1. amorphous aluminum hafnium oxynitride (Al0.93Hf0.07O1.194N0.227): r2SCAN with HSE06's shift (remark: a learned potential made the glass) theoretical optical band gap (Tauc) 5.08 eV, refractive index at 633 nm 1.796
2. amorphous Si0.76Al0.16Ca0.08Ox: r2SCAN with HSE06's shift (remark: a learned potential made the glass) theoretical optical band gap (Tauc) 7.02 eV, refractive index at 633 nm 1.519
3. amorphous Ge29Sb26Se27Te18: r2SCAN with HSE06's shift (remark: a learned potential made the glass; this method failed a lab check: Tauc gap, between like materials) theoretical optical band gap (Tauc) 0.534 eV
4. amorphous La0.5Si0.5O1.75: r2SCAN with HSE06's shift (remark: a learned potential made the glass) refractive index at 633 nm 1.819
5. amorphous Ge0.32Pb0.31Te0.37O1.69: r2SCAN with HSE06's shift (remark: a learned potential made the glass) theoretical optical band gap (Tauc) 3.83 eV, refractive index at 633 nm 2.086
6. amorphous silicon lanthanum yttrium oxynitride (Si0.57La0.37Y0.06O1.32N0.31): r2SCAN with HSE06's shift (remark: a learned potential made the glass) refractive index at 633 nm 1.858
7. amorphous Ti0.61Nb0.16Ta0.05Te0.18O2.1: r2SCAN with HSE06's shift (remark: a learned potential made the glass) theoretical optical band gap (Tauc) 3.90 eV, refractive index at 633 nm 2.321
8. amorphous Se0.59As0.24Ga0.17: r2SCAN (remark: a learned potential made the glass) static dielectric constant ε_0 12.0
9. amorphous Ge27Se39Te34: r2SCAN+rVV10 (remark: a learned potential made the glass) mass per unit volume 4.788 g/cm3, E 17.8 GPa, average atomic coordination 2.56, average nearest-neighbor bond length 2.510 Å, ΔE_f -0.0808 eV per atom
10. amorphous Ge0.5Se0.24Te0.17S0.09: r2SCAN with HSE06's shift (remark: a learned potential made the glass) refractive index at 1550 nm 3.915
11. amorphous As0.47Se0.365Ge0.115S0.05: r2SCAN+D3 (remark: a learned potential made the glass) formation energy E_f -0.0248 eV per atom
12. amorphous S0.4As0.37Sb0.23: r2SCAN with HSE06's shift (remark: a learned potential made the glass) refractive index at 1550 nm 3.231
13. amorphous Si0.54Zn0.29Ge0.17O1.71: r2SCAN with HSE06's shift (remark: a learned potential made the glass) theoretical optical band gap (Tauc) 4.63 eV, refractive index at 633 nm 1.582
14. amorphous Si0.83Al0.17Ox: r2SCAN with HSE06's shift (remark: a learned potential made the glass) theoretical optical band gap (Tauc) 7.11 eV, refractive index at 633 nm 1.484
15. amorphous Ge0.48Se0.45S0.07: r2SCAN with HSE06's shift (remark: a learned potential made the glass) refractive index at 1550 nm 3.490
16. amorphous lanthanum lutetium oxynitride (La0.5Lu0.5O1.225N0.183): r2SCAN with HSE06's shift (remark: a learned potential made the glass) theoretical optical band gap (Tauc) 3.54 eV, refractive index at 633 nm 2.159
17. amorphous Se0.44As0.27Ge0.18Si0.11: a learned potential density (d) 4.075 g/cm3, number density 34.49 atoms/nm³, average coordination number Z 2.855
18. amorphous Si0.71Sr0.19La0.1O1.76: r2SCAN with HSE06's shift (remark: a learned potential made the glass) refractive index at 633 nm 1.612
19. amorphous Lu0.5Zr0.31Hf0.19O1.75: r2SCAN with HSE06's shift (remark: a learned potential made the glass) theoretical optical band gap (Tauc) 5.31 eV, refractive index at 633 nm 2.063
20. amorphous Ti0.68Hf0.2Te0.12Ox: r2SCAN+rVV10 (remark: a learned potential made the glass) mass per unit volume 5.263 g/cm3, E 111 GPa, average cation coordination number 5.60, average nearest-neighbor bond length 1.977 Å, ΔE_f -3.11 eV per atom
21. amorphous Ge16S44Se29Te11: r2SCAN+rVV10 (remark: a learned potential made the glass) mass per unit volume 3.518 g/cm3, E 12.5 GPa, average atomic coordination 2.34, average nearest-neighbor bond length 2.307 Å, ΔE_f -0.0679 eV per atom
22. amorphous Hf0.36Al0.29Zr0.23Si0.12O1.86: r2SCAN+rVV10 (remark: a learned potential made the glass) mass per unit volume 6.016 g/cm3, E 133 GPa, average cation coordination number 5.62, average nearest-neighbor bond length 2.004 Å, ΔE_f -3.47 eV per atom
23. amorphous Hf64Ti36 oxide: r2SCAN+rVV10 (remark: a learned potential made the glass) mass per unit volume 7.602 g/cm3, E 155 GPa, average cation coordination number 6.28, average nearest-neighbor bond length 2.062 Å, ΔE_f -3.58 eV per atom
24. amorphous silicon yttrium oxynitride (Si0.63Y0.37O1.388N0.284): r2SCAN+rVV10 (remark: a learned potential made the glass) mass per unit volume 3.621 g/cm3, E 98.8 GPa, average cation coordination number 4.86, average nearest-neighbor bond length 1.980 Å, ΔE_f -2.96 eV per atom
25. amorphous Al0.67Hf0.18Si0.15O1.67: r2SCAN+rVV10 (remark: a learned potential made the glass) mass per unit volume 4.385 g/cm3, E 140 GPa, average cation coordination number 4.84, average nearest-neighbor bond length 1.860 Å, ΔE_f -3.27 eV per atom
26. amorphous Al0.63La0.2Hf0.17O1.59: r2SCAN (remark: a learned potential made the glass) static dielectric constant ε_0 13.8
27. amorphous zinc indium gallium oxide (In/(Zn+In+Ga) = 0.15, Ga/(Zn+In+Ga) = 0.05): r2SCAN+rVV10 (remark: a learned potential made the glass) mass per unit volume 5.740 g/cm3, E 89.2 GPa, average cation coordination number 4.28, average nearest-neighbor bond length 2.005 Å, ΔE_f -1.59 eV per atom
28. amorphous Se0.62As0.27Te0.109: r2SCAN+D3 (remark: a learned potential made the glass) formation energy E_f 0.0129 eV per atom
29. amorphous Si0.52Sr0.39Zn0.09O1.52: r2SCAN with HSE06's shift (remark: a learned potential made the glass) theoretical optical band gap (Tauc) 5.56 eV, refractive index at 633 nm 1.645
30. amorphous SnZnInOx (Sn:Zn:In = 38:35:27): r2SCAN with HSE06's shift (remark: a learned potential made the glass) refractive index at 633 nm 2.104
31. amorphous Ge0.43As0.27Te0.16Se0.14: r2SCAN+rVV10 (remark: a learned potential made the glass) mass per unit volume 5.073 g/cm3, E 34.6 GPa, average atomic coordination 3.15, average nearest-neighbor bond length 2.527 Å, ΔE_f 0.0387 eV per atom
32. amorphous Hf0.69Sr0.16Si0.15O1.84: r2SCAN (remark: a learned potential made the glass) static dielectric constant ε_0 14.8